Calculated properties

| Formula | Symmetry | Theory | Computed widest gap in the density of states around EF [eV] | Computed energy gap between occupied and unoccupied states [eV] | observed |
|---|---|---|---|---|---|
| thortveitite-type In₂Ge₂O₇ | #12 | PBE0 | 4.593 | 4.593 | band gap 4.43 eV |